a single Mn adatom on Nb(100) / transition-state theory on PBEsol with r²SCAN+rVV10's prefactor (remark: the same calculation in r2SCAN+rVV10 missed its lab check on barriers; functionals disagree on its spin) / hopping rate per path in the easiest direction at 25 °C: 5e-07 s⁻¹ / hopping rate per path in the easiest direction at 100 °C: 0.0030 s⁻¹ / hopping rate per path in the easiest direction at 250 °C: 63 s⁻¹ / hopping rate per path in the easiest direction at 400 °C: 16000 s⁻¹
wurtzite GaN (P63mc), P on N's site next to interstitial Ga, charge +3, Cs symmetry, atom: the defect's P, with 5 Ga as neighbours / r2SCAN / highest local vibrational mode (LVM) frequency with only this atom allowed to move: 428 cm^-1 / single-atom vibrational frequency along the axis of intermediate stiffness with all other atoms frozen: 421 cm^-1 / lowest principal Einstein frequency of the atom with the rest of the lattice held fixed: 384 cm^-1
β-Si3N4(0001) with 6.0 NH2 and 6.0 NH per nm², reaction N-H* + SiMe2(OMe)2 → N-SiMe2(OMe)* + MeOH (first ligand exchange), 1.50 nm² cell / transition-state theory on HSE06-D3(BJ)//r²SCAN+rVV10 with a ωB97M-V cluster correction (remark: r2SCAN+rVV10 missed its lab check on barriers; a higher saddle may lie on the way) / log10(k/s⁻¹) from the adsorbed state at 100 °C: -5.0 / log10(k/s⁻¹) from the adsorbed state at 200 °C: -1.7 / log10(k/s⁻¹) from the adsorbed state at 300 °C: 0.5 / log10(k/s⁻¹) from the adsorbed state at 400 °C: 2.0
elementary step CH<sub>3</sub>CH<sub>2</sub>OH(ad) → CH<sub>3</sub>CHOH(ad) + H(ad) on acac-modified Ru(0001) (ligand density 2.5 nm⁻²), 1.59 nm² cell, acac: acetylacetonate / optB88-vdW//rev-vdW-DF2 (remark: the same calculation in rev-vdW-DF2 missed its lab check on clean surfaces' barriers; the clean surface's cell may differ in width) / transition-state energy relative to that on the clean surface, both referenced to the gas phase: 0.03 eV